formula, space group, method, remark, result
orthorhombic Si2N2O (disilicon dinitride oxide), Cmc21, PET-OMAD-S (machine-learned potential), without LO-TO splitting, top zone-centre optical mode 1055 cm-1
tetragonal Mo2Si, I4/mcm, PET-MAD-S 1.6 (machine-learned potential), -, cell volume per atom 14 A^3/atom